Computed values

We ran DFT-r2SCAN on Nd2Hf2O7 pyrochlore and found that its volume is 14 A^3/atom.
When the (0001) surface of KMg2Cd2As3 in R-3m is calculated with DFT-r2SCAN (remark: on (0001), N next to K, H to As), the NH3 dissociated-state energy with the fragments next to each other (r2SCAN meta-GGA) is 1.15 eV.
When Sc3ZrO6 in Ia-3, #206 is calculated with r2SCAN+rVV10, the formation energy is -3.7 eV per atom.
When Hf24FeGe15 in Imm2, #44 is calculated with DFT-r2SCAN, the ρ is 12.04 g/cm3, the ΔE vs. competing phases is 30 meV/atom, the cohesive energy (E_coh) is 6.09 eV per atom and the DOS at E_F is 0.60 per eV per atom.
We ran DFT-r2SCAN on double perovskite Ba2ZnMoO6 and found that its bulk elastic modulus is 141 GPa.
We ran DFT-r2SCAN on Ti3Ta2MoB4 in Amm2, #38 and found that its magnetic moment is 0.0 Bohr magnetons per atom.
We ran G₀W₀@r2SCAN on SrSn2O3 in Pcca, #54 and found that its computed E_g^QP (G₀W₀) is 3.74 eV.
We ran DFT-r2SCAN on the (0001) La5Ge3 surface in P63/mcm, #193 and found that its r2SCAN molecular adsorption energy of NH3 is -0.83 eV.
When In2GeTe in I-42d is calculated with DFT-HSE06, the computed direct band gap is 0.39 eV, the computed electronic band gap E_g with SOC included is 0.21 eV, the ρ is 5.45 g/cm3 and the ΔE vs. competing phases is 10 meV/atom.
We ran r2SCAN+U on Y2V2O7 in Fd-3m, #227 and found that its bulk elastic modulus is 211 GPa.
When the (010) face of La2O2(O2) in C2/m, #12 is calculated with DFT-r2SCAN (remark: with the H2O split), the E_ads(H2O) is -1.71 eV.
We ran the study of a defect (r2SCAN, along one configuration coordinate) on the point defect Ga(Ge) in GaGeO3 in P-31m, #162 and found that its FWHM of the defect emission band at 300 K is 0.68 eV and its defect Huang-Rhys factor S is 15.9.